Simulation summary

Pr2Ir2Ga [C2/c]
functional: r²SCAN
remark: 4f levels left out
theoretical band gap: 0.00 eV

Ba₂OTe [P4/nmm]
functional: r²SCAN
formation energy from the elements: -2.49 eV/atom

Sc₃MgRu₂ [P4/mmm]
functional: r²SCAN
theoretical density: 5.28 g/cm^3
signed distance to the hull of all other phases (positive above): -7 meV atom⁻¹
electronic density of states at the Fermi level N(E_F): 0.59 per eV per atom

MgInAlS₄ [I4̄]
functional: r2SCAN+rVV10
shear modulus: 19 GPa
Young's modulus (Y): 49 GPa

LiFe2Rh3O8 [R3m], (11-20) surface
functional: r2SCAN+U
ionization energy: 5.35 eV

Zr₃Co₂Zn [P4/mmm], (103) slab
functional: r²SCAN
surface energy: 1.88 J/m^2

AgAlSnTe₄ [I4̄]
functional: r2SCAN+rVV10
shear modulus: 15 GPa
Young's modulus (Y): 39 GPa

benitoite-type barium zirconium trisilicate
functional: HSE06
theoretical smallest valence-to-conduction band separation at the same k-point: 6.58 eV
theoretical E_g (with SOC): 6.52 eV

HfZr3 [P63/mmc]
functional: r²SCAN
formation energy from the elements: 0.01 eV/atom

Mn₂Fe₃ [C2/c]
functional: PBEsol+DMFT at 600 K with a fixed double counting, paramagnetic
band gap of the paramagnetic state from DMFT: 0.0 eV
maximum root-mean-square z component of the instantaneous local moment in DMFT: 3.47 μ_B
maximum persistent local magnetic moment along one axis in the paramagnetic state (DMFT): 3.21 μ_B

Li₂Fe₂Si₄O₁₁ [P1̄]
functional: r2SCAN+U
shear modulus: 44 GPa
Young's modulus (Y): 113 GPa

ZnNi₉O₁₀ [P1̄]
functional: r2SCAN+U
net magnetic moment μ: 0.10 μB per atom

K₂CaI₄ [Pbam]
functional: r²SCAN
compression modulus: 13 GPa

Ti₂Mn₃Ge [P6₃/mmc], (112̄2) slab
functional: r²SCAN
surface energy: 1.75 J/m^2

GdTiO₃ [Pnma], (121) slab
functional: r²SCAN
surface energy: 1.36 J/m^2

La3MnFeSe7 [P63]
functional: r²SCAN
max. atomic moment: 4.32 μ_B
magnetization: 0.00 T
energetic preference for ferromagnetism over the lowest-lying alternative ordering: -71 meV per magnetic atom

BCl3 [P63/m]
functional: rev-vdW-DF2
net magnetic moment μ: 0.00 μB per atom

InSb₃Se₆ [P2₁/m]
functional: HSE06
theoretical smallest valence-to-conduction band separation at the same k-point: 0.64 eV

dipotassium dodecahydrododecaborate [Fm3̄]
functional: r²SCAN
compression modulus: 13 GPa

Mg₂RuO₄ [P4₁22]
functional: r²SCAN
theoretical density: 4.69 g/cm^3
signed distance to the hull of all other phases (positive above): 35 meV atom⁻¹
energy of cohesion: 5.19 eV/atom

Al₁₇O₂₁N₃ [P1]
functional: HSE06
theoretical band gap: 5.87 eV

Ti₄Zn₂O [Fd3̄m]
functional: r²SCAN
net magnetic moment μ: 0.00 μB per atom

Zr3Ir [I-42m], (001) surface
functional: r²SCAN
WF: 3.22 eV

manganese(II) tellurite [Pnma]
functional: HSE06
theoretical smallest valence-to-conduction band separation at the same k-point: 4.17 eV
theoretical density: 5.87 g/cm^3
signed distance to the hull of all other phases (positive above): 62 meV atom⁻¹

BaMn₂Fe₄O₁₁ [Cc]
functional: r2SCAN+U
shear modulus: 84 GPa
Young's modulus (Y): 215 GPa

Sc2SiSe [Cmcm]
functional: HSE06
theoretical band gap: 0.00 eV

tetrasulphur dinitride [P4₂nm]
functional: r²SCAN
atomic volume: 21.1 Å³ per atom

AgAl₅S₈ [F4̄3m]
functional: r²SCAN
compression modulus: 92 GPa

chalcopyrite AgInS2 [I-42d]
functional: r²SCAN
formation energy from the elements: -0.58 eV/atom

La₂Ni₄Zn₅ [Fmmm], (011) slab, without spin polarization
functional: r²SCAN
remark: perhaps lowered by a distortion
surface energy: 1.21 J/m^2

Na2ZnO2 [P21/c]
functional: r²SCAN
formation energy from the elements: -1.56 eV/atom
observed: Na2ZnO2 (phase not stated): formation enthalpy = -188 kcal/mol (298 K)

TiV₅ [P1̄], (11̄0) slab
functional: PBEsol
surface energy: 2.83 J/m^2